{"formula": "free-standing (001) slab of tetragonal (P42/nmc) ZrO₂ with 2 cation layers", "case": "indexed on a 3.6 × 3.6 × 5.2 Å cell, with 2 H2O taken up on each face per 26 Å² cell", "xc": "HSE06 on r²SCAN+rVV10 geometries", "remark": "not checked against measurements; it may have no barrier to the lower form; sensitive to the arrangement of H; only metastable; the k-mesh can miss a band edge", "electron affinity (from the bulk band edge, face with the higher vacuum level) [eV]": 1.14, "electron affinity (from the bulk band edge, face with the lower vacuum level) [eV]": 0.49}